First-principles data

Formula	Space group	System	Theory	Relative energy vs. Imm2 ordering [meV atom⁻¹]
Cd3S2Te	Cm	chemically ordered, Cm	DFT (PBEsol)	0.000